crystal & symmetry & method & result \\
\hline
Cu6Zn5Ge & P2/m & r2SCAN & lightness in the CIE L*a*b* color space 87; CIELAB a* (+ red, − green) 1; CIELAB yellow-blue coordinate b* 8; CIELAB chroma C* 8 \\
Pd2CuZn3 & P4/mmm & r2SCAN & bulk modulus 151 GPa \\
Co(OH)Cl & P63mc & r²SCAN+U+rVV10 & O–H nearest-neighbor distance 0.97 angstrom; Co–O nearest-neighbor distance 2.09 angstrom; Co–Cl nearest-neighbor distance 2.51 angstrom \\
NaSr2GaP3 & C2/m & r2SCAN & formation energy from the elements -0.98 eV/atom \\
WMoS4 & P-3m1 & r²SCAN+rVV10 & stiffness matrix element C11 244 GPa; stiffness matrix element C12 60.1 GPa; stiffness matrix element C13 10.2 GPa; stiffness matrix element C33 49.3 GPa; stiffness matrix element C44 15.6 GPa; stiffness matrix element C14 0.0 GPa \\
Ti2RhPtAl2 & P-6m2 & r2SCAN & V_zz(Ti) -1.87 ×10²¹ V/m²; Ti quadrupolar asymmetry parameter η_Q 0.00; magnitude of the Ti quadrupole coupling constant 11.2 MHz; highest ν_NQR(Ti) 2.40 MHz; V_zz(Rh) 8.42 ×10²¹ V/m²; Rh quadrupolar asymmetry parameter η_Q 0.03 \\
KMnO4 & Pnma & r2SCAN & bulk/shear modulus ratio 2.97; longitudinal sound velocity 3.29 km s⁻¹; shear-wave speed c_s 1.59 km s⁻¹; average acoustic velocity 1.78 km s⁻¹; Debye temperature T_D 212 K; minimum phonon thermal conductivity 0.57 W/(m·K) \\
Sr3IrAu & C2/m & r2SCAN & mean Bader atomic volume of strontium 26.8 Å3; mean Bader atomic volume of iridium 37.2 Å3; mean Bader atomic volume of gold 49.2 Å3 \\